First-principles data

We ran r2SCAN+rVV10 on Ta_2 on clean α-Al2O3(0001) (energetically best arrangement flat on the substrate) and found that its shortest Ta-Ta distance within the cluster is 2.43 Å, its shortest distance to a surface O atom is 2.09 Å, its net Bader charge on the cluster is 0.93 e, its net Hirshfeld spin moment on the cluster is 1.1 μB and its adhesion energy against the free cluster frozen in this shape (positive if bound) is 5.75 eV.

We ran r2SCAN+rVV10 on Ta ad-cluster of 6 atoms on Mo(110) (energetically preferred 3D or upright adsorption geometry) and found that its shortest Ta-Ta distance within the cluster is 2.65 Å, its shortest distance to a surface Mo atom is 2.58 Å, its net Bader charge on the cluster is 0.97 e, its net Hirshfeld spin moment on the cluster is 0.0 μB and its adhesion energy against the free cluster frozen in this shape (positive if bound) is 23.25 eV.

When a 6-atom Ta cluster on bare tetragonal W2N(001), of the β-Mo2N type (lowest heaped or upright form) is calculated with DFT (PBEsol) (remark: the surface is metastable, as it has a lower form), the shortest Ta-Ta distance within the cluster is 2.52 Å, the shortest distance to a surface N atom is 2.03 Å, the net Bader charge on the cluster is 1.91 e, the net Hirshfeld spin moment on the cluster is 0.0 μB and the adhesion energy against the free cluster frozen in this shape (positive if bound) is 25.02 eV.

We ran r2SCAN+rVV10 on a 5-atom tantalum nucleus on the surface of monolayer WS2 (energetically preferred 3D or upright adsorption geometry) and found that its shortest Ta-Ta distance within the cluster is 2.50 Å, its shortest distance to a surface S atom is 2.31 Å, its net Bader charge on the cluster is 2.38 e, its net Hirshfeld spin moment on the cluster is 0.6 μB and its adhesion energy against the free cluster frozen in this shape (positive if bound) is 5.22 eV.

We ran r2SCAN+rVV10 on a 3-atom Ta cluster on bare Si(100), with buckled dimers (p(2×2)) (lowest flat-lying form) (remark: an atom lies within the surface; the flat form isn't level) and found that its shortest Ta-Ta distance within the cluster is 2.62 Å, its shortest distance to a surface Si atom is 2.53 Å, its net Bader charge on the cluster is 1.96 e, its net Hirshfeld spin moment on the cluster is 0.8 μB and its adhesion energy against the free cluster frozen in this shape (positive if bound) is 12.26 eV.

We ran DFT (PBEsol) on Ta ad-cluster of 5 atoms on Ti(0001) (energetically preferred 3D or upright adsorption geometry) (remark: the program warned about an electronic state; the slab's magnetism may be an artefact) and found that its shortest Ta-Ta distance within the cluster is 2.48 Å, its shortest distance to a surface Ti atom is 2.44 Å, its net Hirshfeld spin moment on the cluster is 0.0 μB and its adhesion energy against the free cluster frozen in this shape (positive if bound) is 17.50 eV.

When Ta_6 on α-cristobalite SiO2(101) with 4.9 F/nm² (energetically preferred 3D or upright adsorption geometry) is calculated with r2SCAN+rVV10, the shortest Ta-Ta distance within the cluster is 2.44 Å, the shortest distance to a surface F atom is 2.19 Å, the net Bader charge on the cluster is 1.24 e, the net Hirshfeld spin moment on the cluster is 1.9 μB and the adhesion energy against the free cluster frozen in this shape (positive if bound) is 2.69 eV.

When Ta ad-cluster of 6 atoms on Ir(111) (energetically preferred 3D or upright adsorption geometry) is calculated with r2SCAN+rVV10, the shortest Ta-Ta distance within the cluster is 2.59 Å, the shortest distance to a surface Ir atom is 2.46 Å, the net Bader charge on the cluster is 4.12 e, the net Hirshfeld spin moment on the cluster is 0.0 μB and the adhesion energy against the free cluster frozen in this shape (positive if bound) is 26.28 eV.